First-principles data

r²SCAN+rVV10 run on stannite Cu₂HgSiTe₄, temperature: 300 finished: κL along the highest-κ direction at 300 K (r2SCAN, BTE) = 2.83 W/mK, average lattice thermal conductivity κL at 300 K without isotope scattering (Boltzmann transport equation, r2SCAN) = 2.63 W/mK, fractional four-phonon contribution to the inverse lifetime of heat-carrying phonons at 300 K from Boltzmann transport theory at the r2SCAN level = 21.9 %, phonon mean free path at which the normalized cumulative κL reaches 0.5 (BTE with r2SCAN, T = 300 K) = 88.4 nm, lattice thermal conductivity along the a axis at 300 K from the Boltzmann transport equation with r2SCAN = 2.83 W/mK, κ_lat,b (300 K, BTE, r2SCAN) = 2.83 W/mK
r2SCAN run on silicon ditelluride (I4̄2d), temperature: 300 finished: κL along the highest-κ direction at 300 K (r2SCAN, BTE) = 3.60 W/mK, average lattice thermal conductivity κL at 300 K without isotope scattering (Boltzmann transport equation, r2SCAN) = 3.37 W/mK, fractional four-phonon contribution to the inverse lifetime of heat-carrying phonons at 300 K from Boltzmann transport theory at the r2SCAN level = 10.3 %, phonon mean free path at which the normalized cumulative κL reaches 0.5 (BTE with r2SCAN, T = 300 K) = 31.3 nm, lattice thermal conductivity along the a axis at 300 K from the Boltzmann transport equation with r2SCAN = 3.09 W/mK, κ_lat,b (300 K, BTE, r2SCAN) = 3.09 W/mK